Q: What does HSE06 on r2SCAN geometries give for a Ga atom (bonded to 4 O; 3.49 Å from the defect) at an O vacancy (charge 0; the missing O was bonded to 3 In; nearest metals In at 1.7 Å, In at 1.8 Å, In at 2.1 Å, Zn at 3.1 Å and In at 3.2 Å) in amorphous InGaZnO4 (remark: such values missed their lab check; a learned potential made the glass)?
A: The nuclear quadrupole coupling constant C_Q of ⁷¹Ga is -16.1 MHz.